adsorbed Al(CH3)2 on θ-CuAl2(101) with mixed Al/Cu termination
functional: rev-vdW-DF2
remark: this method missed its lab check
ΔEf (vs. Al(s), CH4(g), H2(g)): 0.56 eV

Al(iPr-amd) adsorbed on Al-terminated Ni2Al3(10-11), iPr-amd: N,N'-diisopropylacetamidinate
functional: RPBE//rev-vdW-DF2
remark: the same calculation in rev-vdW-DF2 missed its lab check
formation energy referenced to solid Al and gas-phase CH4, NH3 and H2: 8.25 eV

Rh(cyclo[CH2CH2CHCHCH2CHCHCH])(ads) on rhodium (100)
functional: optB88-vdW//rev-vdW-DF2
remark: the same calculation in rev-vdW-DF2 missed its lab check
ΔEf (vs. Rh(s), CH4(g), H2(g)): 6.87 eV

SiH2CH3 adsorbed on Si-terminated PtSi(011) (axes b < a < c) precovered with 3.8 CH3 per nm², 1.58 nm² cell
functional: r²SCAN+rVV10//rev-vdW-DF2
remark: the same calculation in rev-vdW-DF2 missed its lab check on clean surfaces
ΔEf (vs. CH4(g), SiH4(g), H2(g)): -0.85 eV
E_ads − E_ads(clean surface), positive if weaker: 0.07 eV